Pd5Sr6 in Immm, No. 71 | r2SCAN meta-GGA | interband ε2 (0.5 eV): 53 | interband ε2 (0.75 eV): 48 | interband ε2 (1 eV): 26 | interband ε2 (1.25 eV): 25 | interband ε2 (1.5 eV): 23 | interband ε2 (2 eV): 12
AuYCsTe3 in Cmcm, No. 63 | r2SCAN+rVV10 | energy of formation: -1.1 eV/atom
ZnRh2Fe in Fm-3m, No. 225 | r2SCAN meta-GGA | calculated band gap: 0.0 eV
Ba2Mg15Al2 in R-3m | r2SCAN meta-GGA | permittivity at 633 nm (ε1): -24 | permittivity at 633 nm (ε2): 22